When largely disordered Al3Zn on amorphous ZrO2 with 7 O/nm² between them is calculated with r2SCAN (remark: a learned potential made the glass; this method failed its lab check), the effective metal work function is 3.477 eV. When a crystalline Hf3AlC4 electrode on Al2O3, with 7 O/nm² at the interface is calculated with r2SCAN (remark: a learned potential made the glass; this method failed its lab check), the effective metal work function is 3.968 eV. When a Mo3Zr electrode on ZrO2 is calculated with r2SCAN (remark: a learned potential made the glass; this method failed a lab check: effective work function on HfO₂), the effective metal work function is 3.795 eV. When crystalline HfWN2 on amorphous ZrO2 with 7 O/nm² between them is calculated with r2SCAN (remark: a learned potential made the glass; this method failed its lab check), the effective metal work function is 4.415 eV. When a Fe3Lu electrode on SiO2 is calculated with r2SCAN (remark: a learned potential made the glass), the effective metal work function is 3.499 eV, the vacuum work function of the electrode cleaved from the insulator is 3.023 eV and the unrelaxed work of separation is 2.851 J/m2. We ran r2SCAN on a Ru3Si electrode on ZrO2 (remark: a learned potential made the glass; this method failed a lab check: effective work function on HfO₂) and found that its effective metal work function is 4.412 eV. We ran r2SCAN on a crystalline CdNb electrode on ZrO2, with 4.5 O/nm² at the interface (remark: a learned potential made the glass; this method failed its lab check) and found that its effective metal work function is 4.003 eV. We ran r2SCAN on crystalline Ni on amorphous HfO2 with 4.5 O/nm² between them (remark: a learned potential made the glass; this method failed its lab check) and found that its effective metal work function is 5.522 eV. We ran r2SCAN on a crystalline Mo3ZrN4 electrode on ZrO2 (remark: a learned potential made the glass; this method failed its lab check) and found that its effective metal work function is 3.598 eV. We ran r2SCAN on a crystalline Zr3TiN4 electrode on Al2O3, with 2 O/nm² at the interface (remark: a learned potential made the glass; this method failed its lab check) and found that its effective metal work function is 3.890 eV. We ran r2SCAN on a Ca3Cr electrode on SiO2 (remark: a learned potential made the glass) and found that its effective metal work function is 3.116 eV and its vacuum work function of the electrode cleaved from the insulator is 2.735 eV. When a crystalline MoZrC2 electrode on HfSiO4, with 2 O/nm² at the interface is calculated with r2SCAN (remark: a learned potential made the glass; this method failed its lab check), the effective metal work function is 4.060 eV.